Formula  Symmetry  Case  Method  Remark  Result
CuGaBSe<sub>4</sub>  I-4, #82  -  MACE-MPA-0 (machine-learned potential)  -  VRH shear modulus G 21.02 GPa; Hill-averaged Young's modulus 54.14 GPa; C11 66.75 GPa; C12 43.61 GPa; C13 29.44 GPa; C33 52.18 GPa
tetragonal CrB  I41/amd  +6.75% shear strain between [110] and [001]  LDA  -  density of electronic states g(E) within roughly 0.2 eV on either side of the Fermi level 0.558 states/eV per atom
indium gallium aluminum arsenide In<sub>2</sub>Ga<sub>3</sub>AlAs<sub>6</sub>  P1, #1  +2.4% biaxial strain in the (001) plane, other dimensions held  r2SCAN  -  m<sub>h</sub>* (harmonic average over directions) 0.092 m_e; strain-induced change in total energy 13.52 meV atom⁻¹; average of the two in-plane principal stresses (tension taken as positive) 3.586 GPa
Cd<sub>6</sub>ZnSTe<sub>6</sub>  Cm, #8  -  Stillinger-Weber (force field)  -  volume 32 A^3/atom
lithium tantalum niobium oxide Li<sub>2</sub>TaNbO<sub>6</sub>  R-3, #148  +1.5% uniaxial strain along [1-100], other dimensions held  PBE  doubtful  m<sub>h</sub>* (harmonic average over directions) 1.891 m_e
sodium neodymium oxide NaNdO<sub>2</sub>  I4<sub>1</sub>/amd, #141  on the lattice of NaGdO2  PBEsol+U  doubtful: the cell isn't fully relaxed  largest on-site spin moment 2.906 μ_B
tantalum niobium carbide TaNbC<sub>2</sub>  R-3m, #166  -  PBE  -  volume 11 A^3/atom
gallium indium nitride GaInN<sub>2</sub>  R3m, #160  -  PET-OMat-S (machine-learned potential)  -  volume 14 A^3/atom
magnesium zinc oxide MgZn<sub>3</sub>O<sub>4</sub>  Amm2, #38  -2.4% uniaxial strain along [010]  PBEsol  without LO-TO splitting  highest-frequency Γ mode without LO–TO splitting 550 cm^-1
Sm2NbVO8  I-4  -  SevenNet-0 (machine-learned potential)  -  volume 13 A^3/atom
barium titanium tin oxide Ba<sub>2</sub>TiSnO<sub>6</sub>  P4/mmm, #123  at 4 GPa  PBEsol  -  lattice constant a 5.680 Å; c-axis lattice parameter 4.036 Å; crystal density 6.852 g/cc; nearest-neighbor distance averaged over all atoms 2.150 Å; average Ba-site bond length (12 nearest neighbors) 2.845 Å
mercury sulfide HgS  P6<sub>3</sub>mc, #186  +1% uniaxial strain along [11-20]  PBEsol  -  strain-induced change in total energy 0.334 meV atom⁻¹; axial stress under uniaxial loading (tensile positive) 0.424 GPa